Computed values

Compound & Case & Functional & Remark & Result \\
\hline
clean TiN(100) & reaction [C4H9S]* + Mo(NMe2)4 → NMe2* + [C4H9S]Mo(NMe2)3 (Mo(NMe2)4 = tetrakis(dimethylamido)molybdenum) at a full inhibitor layer of butanethiol (bound by BuSH → C4H9S* + ½ H2; 5.6 per nm²), 1.78 nm² cell, gas at 10 Pa & transition-state theory on r2SCAN+rVV10 & not checked against measurements; from a constrained structure, not a true saddle; its electronic state is in doubt; the reference layer relaxed to a lower form; with estimated vibrations & log10 of the first-order pre-exponential factor for reaction of the adsorbed species in s⁻¹ at 250 °C 8.0; log10 of the forward rate constant from the adsorbed state (s⁻¹) at 250 °C -58.9 \\
initially bare a-InGaZnO₄ with 7.7 HCl adsorbed per nm² & removal of one surface atom as GaCl3(g), 1.16 nm² cell & rev-vdW-DF2//r2SCAN+rVV10 & not checked against measurements; a rebuilt layer, which a real surface needn't reach; an upper bound; one patch of a glass that a learned potential made & removal energy at the easiest site found, with any ligands taken from the surface 3.65 eV \\
disordered RuO2 layer on Ru(0001), with 3.8 OH per nm² (a model of ruthenium's native oxide) & reaction Ru(tmm)(CO)3 → Ru(tmm)(CO)2* + CO (Ru(tmm)(CO)3 = tricarbonyl(trimethylenemethane)ruthenium) at a full inhibitor layer of acetic acid (bound by AcOH + OH* → C2H3O2* + H2O; 3.8 per nm²), less one molecule per cell,, 1.57 nm² cell & optB88-vdW//r2SCAN+rVV10 & not checked against measurements; from a constrained structure, not a true saddle; its electronic state is in doubt; one patch of a glass that a learned potential made; the reference layer relaxed to a lower form; the true top may be higher & saddle-point energy relative to the isolated reactants 0.51 eV; barrier height measured from the adsorbed state 1.45 eV; ΔETS, inhibited minus uninhibited surface, each at its best site 0.22 eV \\
amorphous In-Ga-Zn oxide (In:Ga:Zn = 2:1:1) & O atom (bonded to 2 In and 1 Ga; 2.79 Å from the defect) at an O vacancy holding one H (charge +1; as H on metal; the missing O was bonded to 2 In, 1 Ga and 1 Zn; nearest metals In at 2.1 Å, Zn at 2.2 Å, In at 2.2 Å, Ga at 2.5 Å and Zn at 3.0 Å) & r2SCAN & not checked against measurements; a learned potential made the glass; without the cell's charged background, about 0.2 eV higher per unit of positive charge; with the core hole its sign may differ & O 1s binding energy shift in the initial-state approximation, relative to the O mean in the pristine film -0.56 eV; initial-state oxygen 1s core-electron binding energy minus that of the same atom without the defect 0.22 eV \\
an isolated pair of neutral He and Tl atoms & lowest electronic state found, relative to the separate atoms & scalar-relativistic PBE0 & not checked against measurements & interaction potential at an internuclear distance of 0.1 Å 9837.4 eV; interaction potential at an internuclear distance of 0.125 Å 6695.7 eV; interaction potential at an internuclear distance of 0.15 Å 4759.9 eV; interaction potential at an internuclear distance of 0.2 Å 2645.7 eV; interaction potential at an internuclear distance of 0.25 Å 1634.2 eV; interaction potential at an internuclear distance of 0.3 Å 1084.9 eV \\
gas-phase reaction [CuF]2 → 2 CuF & - & a collision-limit estimate on PBE0-D3(BJ) & not checked against measurements & log10 k∞ (s⁻¹), upper bound, 200 °C -3.3; log10 k∞ (s⁻¹), upper bound, 300 °C 0.0; log10 k∞ (s⁻¹), upper bound, 400 °C 2.4 \\
Ru(0001) (bare) against a-Si₃N₄ terminated by NH₂ at 4.3 per nm² and NH at 4.3 per nm² & initial uptake of bis(2,4-dimethylpentadienyl)ruthenium after the inhibitor aniline (100 Pa; a full layer wherever it stays), precursor at 10 Pa & transition-state theory on optB88-vdW//r2SCAN+rVV10 (no better than guessing on published processes) & r2SCAN+rVV10 missed its lab check on sticking probabilities; first steps on ideal surfaces, not a film's selectivity; one patch of a glass that a learned potential made; the slab has a lower form; this approach missed its lab check on selectivity; uptake on Ru(0001) may be too high & log10 of the relative uptake rate on Ru(0001) versus Si₃N₄ at 150 °C 5.3; log10 of the relative uptake rate on Ru(0001) versus Si₃N₄ at 250 °C 2.6; log10 of the relative uptake rate on Ru(0001) versus Si₃N₄ at 350 °C 1.2 \\
non-crystalline In–Ga–Zn oxide with [In]:[Ga]:[Zn] = 2:1:3 & Ga atom (bonded to 5 O; to 4 O without the defect; 2.68 Å from the defect) at an O vacancy (charge +2; the missing O was bonded to 1 In, 1 Ga and 2 Zn; nearest metals Zn at 1.8 Å, In at 2.1 Å, Zn at 2.5 Å, Ga at 2.7 Å and Zn at 3.1 Å) & r2SCAN & such values missed their lab check; a learned potential made the glass; includes a lasting rearrangement of the glass & C_Q (e²qQ/h) of ⁷¹Ga 24.1 MHz; electric-field-gradient (EFG) asymmetry η 0.62 \\
freestanding (110)-oriented Hf₀.₅Zr₀.₅O₂ thin film 8 cation layers thick, cut from the ferroelectric orthorhombic Pca2_1 phase & polar axis c, Hf and Zr in alternate planes, with 3 H2O taken up on each face per 37 Å² cell & r2SCAN on r2SCAN+rVV10 geometries & the same calculation in r2SCAN+rVV10 missed its lab check & E_surf (mean of both faces, relative to the crystal and free H2O at 0 K) -0.37 J m-2; adsorption energy per H₂O relative to the bare film (negative if favorable) -1.602 eV \\
B_Si defect 2.1 Å beneath the Sc-terminated (010) surface of ScSi & axes c < a < b & rev-vdW-DF2 & this method missed its lab check on pure metals; run without spin, though it may be magnetic; reference state: run without spin, though it may be magnetic & ΔE_seg (this site minus the equivalent site at 5.4 Å depth) -0.02 eV \\
gaseous SnO(OH) & name: hydroxooxotin & ωB97M-V//ωB97X-D3(BJ) & - & O 2p AO contribution to the ionized MO (vertical ionization) 43 %; Sn 5s AO contribution to the ionized MO (vertical ionization) 30 %; Sn 5p AO contribution to the ionized MO (vertical ionization) 23 %; r_rms (ionized orbital, vertical ionization) 1.8 Å \\
clean (110)-oriented molybdenum surface & one impact of a neutral 25 eV F atom, incident along the normal, aimed at a point 0.1 Å from the highest Mo atom, on a line that passes 0.10 Å from Mo at the top and 1.47 Å from Mo 2.1 Å below the top, slab at 0 K, depths below the host's highest atom, negative above it & r2SCAN molecular dynamics & one trajectory, not a mean & slab KE at t = 0.5 fs 0.00 eV; slab KE at t = 4.3 fs 0.00 eV; slab KE at t = 7.9 fs 0.01 eV; slab KE at t = 12.8 fs 2.43 eV; slab KE at t = 19.7 fs 13.21 eV; slab KE at t = 24.8 fs 11.38 eV \\